Calculated properties

[r2SCAN] BaGa(BO3)F2 [P63/m]: modulus of the gallium nuclear quadrupole coupling e²Qq/h = 24.3 MHz, maximum gallium nuclear quadrupole resonance (NQR) frequency = 12.1 MHz, V_zz at the B nucleus = 2.58 ×10²¹ V/m², boron electric field gradient (EFG) asymmetry parameter = 0.00, modulus of the boron nuclear quadrupole coupling e²Qq/h = 2.53 MHz, maximum boron nuclear quadrupole resonance (NQR) frequency = 1.27 MHz
[r2SCAN] Sr-Ca-Pd-Pt compound SrCa2PdPt8 [R-3m]: L* value = 83, a* (CIELAB colour) = -2, b* = 7, chroma in the CIE L*a*b* colour space = 7
[r2SCAN] Y-Pd-Au-Ga compound Y2PdAuGa4 [Amm2]: cell volume per atom = 18.6 A^3/atom
[r2SCAN] Ca2PdSn8 [P4/mmm]: L* value = 90, a* (CIELAB colour) = -1, b* = 4, chroma in the CIE L*a*b* colour space = 4
[r2SCAN] barium bismuth oxyborate [P21/m]: effective mass of electrons = 0.71 m₀
[r2SCAN] Pu-Au-Al compound Pu3Au4Al2 [C2/m]: Pu 6d electron count per atom (filled states) = 2.4, occupied Pu 6d band center relative to the Fermi level = -3.06 eV, Pu 5f electron count per atom (filled states) = 5.4, occupied Pu 5f band center relative to the Fermi level = -1.02 eV, Au 5d electron count per atom (filled states) = 9.5, occupied Au 5d band center relative to the Fermi level = -5.24 eV
[r2SCAN+U] HfGeVO6 [P42nm]: B/G = 1.95, P-wave velocity V_P = 7.55 km s⁻¹, S-wave velocity V_S = 4.17 km s⁻¹, mean sound speed = 4.65 km s⁻¹, T_Debye = 631 K, κ_min = 1.8 W m-1 K-1
[r2SCAN] Sc-Ag-In compound Sc3Ag2In3 [P-62m]: V_zz at the Sc nucleus = 1.86 ×10²¹ V/m², scandium electric field gradient (EFG) asymmetry parameter = 0.70, modulus of the scandium nuclear quadrupole coupling e²Qq/h = 9.87 MHz, maximum scandium nuclear quadrupole resonance (NQR) frequency = 2.00 MHz, V_zz at the Ag nucleus = 1.48 ×10²¹ V/m², silver electric field gradient (EFG) asymmetry parameter = 0.00
[r2SCAN] bismuth tetroxide [P42/mnm]: bare conduction-electron plasma energy E_p = 3.64 eV, lowest bulk plasmon energy = 1.54 eV, transparency window width above the plasmon energy = 0.76 eV, solar energy absorption of an opaque layer = 65 %, daylight transmittance of a 10 nm film = 86 %, spectral width of the hyperbolic regime = 0.00 eV
[r2SCAN+rVV10] HfHSeBr [R3m]: closest Hf–H contact distance = 2.06 Å, closest Hf–Se contact distance = 2.67 Å, closest H–Br contact distance = 2.74 Å
[r2SCAN] Nb-Ni-Pt compound NbNi2Pt8 [C2/m]: Nb 4d projected DOS at the Fermi level (states/eV per Nb atom) = 0.84, Ni 3d projected DOS at the Fermi level (states/eV per Ni atom) = 1.30, Pt 5d projected DOS at the Fermi level (states/eV per Pt atom) = 0.75
[r2SCAN] NaO3 [Imm2]: m*_DOS (electrons) = 9.9 m₀, effective density of states for electrons at room temperature = 7.8e+20 per cm³, spacing of the two lowest conduction bands in the spin channel of the CBM = 3.93 eV, m_h* = 21 m₀, m_h* (DOS) = 25 m₀, effective valence band density of states (300 K) = 3.2e+21 per cm³
[r2SCAN+U shifted to the HSE06 gap] NiFe2Ti3P6O24 [P1]: principal refractive index at 589 nm (59° from b) = 1.91, principal index of refraction at λ = 589 nm with vibration direction 50° from c = 1.91, refractive index at 589 nm for light polarized at 33° to a = 1.97
[r2SCAN+rVV10] BiSb [R-3m]: (ρλ)_max (worst transport axis) = 155 ×10⁻¹⁶ Ω m²
[r2SCAN] MgHg(SeO4)2 [C2/m]: cell volume per atom = 14.0 A^3/atom
[r2SCAN] Ca-Cu-Au-Ga compound CaCuAuGa2 [I-4m2]: Ca 3d projected DOS at the Fermi level (states/eV per Ca atom) = 0.42, Cu 3d projected DOS at the Fermi level (states/eV per Cu atom) = 0.13, Au 5d projected DOS at the Fermi level (states/eV per Au atom) = 0.12, Ga 4s projected DOS at the Fermi level (states/eV per Ga atom) = 0.059, Ga 4p projected DOS at the Fermi level (states/eV per Ga atom) = 0.54
[r2SCAN] nickel copper silicide Ni14CuSi [Amm2]: nearest-neighbour Ni–Ni distance = 2.44 Å, closest Ni–Si contact distance = 2.44 Å, closest Ni–Cu contact distance = 2.45 Å
[r2SCAN] Ba-Pt-Zn-Sn compound Ba2PtZn3Sn4 [P-4m2]: plasma energy = 4.50 eV, v_F,rms = 7.36 ×10⁵ m/s, λ × ρ_0 = 19.3 ×10⁻¹⁶ Ω m², minimum plasma frequency = 2.70 eV, ω_p,max = 5.17 eV, ρλ product along the best axis = 14.8 ×10⁻¹⁶ Ω m²
[r2SCAN+rVV10] rubidium lead tribromide [Cmcm]: E(VB) − E(VB−1) = 0.39 eV
[r2SCAN] Zn-Ga compound Zn5Ga [Cmmm]: reflectivity at 450 nm = 81 %, reflectivity at 550 nm = 81 %, reflectivity at 633 nm = 93 %, reflectivity at 650 nm = 94 %
[r2SCAN] barium germanide Ba3Ge5 [Cmcm]: wavelength at the reflectance minimum = 700 nm, reflectance at the dip minimum = 35 %
[r2SCAN+rVV10] Y5Bi4Se [I4/m]: reflectivity at 450 nm = 39 %, reflectivity at 550 nm = 40 %, reflectivity at 633 nm = 39 %, reflectivity at 650 nm = 39 %
[r2SCAN+rVV10] InRbP2Se7 [C2]: effective mass of electrons = 0.94 m₀
[r2SCAN] La-Cu-Sn compound La3Cu2Sn4 [C2/m]: elastic stiffness constant C46 = 1.4 GPa